Simulation summary

- Pd$_2$Y$_6$S (space group P2$_1$/c): DFT-r2SCAN resistivity times mean free path along worst axis 40.9 ×10⁻¹⁶ Ω m², spin polarisation of current -12 %
- Zn$_7$Au$_4$Y$_3$ (space group C2/m): DFT-r2SCAN resistivity times mean free path along worst axis 27.0 ×10⁻¹⁶ Ω m²
- In$_2$MgLa$_4$ (space group R$\bar{3}$m): DFT-r2SCAN resistivity times mean free path along worst axis 118 ×10⁻¹⁶ Ω m²
- Cu$_3$GeSe$_3$S (space group Cm): DFT-r2SCAN resistivity times mean free path along worst axis 23.3 ×10⁻¹⁶ Ω m²
- OsCa$_3$N$_3$ (space group P6$_3$/m): DFT-r2SCAN resistivity times mean free path along worst axis 146 ×10⁻¹⁶ Ω m²
- TmPd2Ge (space group Pnma): DFT-r2SCAN resistivity times mean free path along worst axis 45.2 ×10⁻¹⁶ Ω m²
- Sn$_4$RhMg (space group I4/mcm): DFT-r2SCAN resistivity times mean free path along worst axis 23.9 ×10⁻¹⁶ Ω m²
- Ga$_3$AuY (space group I$\bar{4}$m2): DFT-r2SCAN resistivity times mean free path along worst axis 33.3 ×10⁻¹⁶ Ω m²
- Sr3Au4Ge4 (space group Immm): DFT-r2SCAN resistivity times mean free path along worst axis 48.2 ×10⁻¹⁶ Ω m²
- Al$_3$PtNi$_2$ (space group P$\bar{3}$m1): DFT-r2SCAN resistivity times mean free path along worst axis 9.12 ×10⁻¹⁶ Ω m²
- Zn$_9$Ru$_2$Y$_3$ (space group Immm): DFT-r2SCAN resistivity times mean free path along worst axis 27.9 ×10⁻¹⁶ Ω m²
- Cu$_3$MgCa$_3$ (space group P2$_1$/m): DFT-r2SCAN resistivity times mean free path along worst axis 25.9 ×10⁻¹⁶ Ω m²
- In$_3$SbTe$_2$ (space group Immm): r2SCAN+rVV10 resistivity times mean free path along worst axis 19.7 ×10⁻¹⁶ Ω m²
- ZnRu$_6$Zr$_5$ (space group Immm): DFT-r2SCAN resistivity times mean free path along worst axis 18.5 ×10⁻¹⁶ Ω m²
- DyPdIn (space group P-62m): DFT-r2SCAN resistivity times mean free path along worst axis 23.8 ×10⁻¹⁶ Ω m²
- ScCu9Ga2 (space group R-3m): DFT-r2SCAN resistivity times mean free path along worst axis 12.5 ×10⁻¹⁶ Ω m²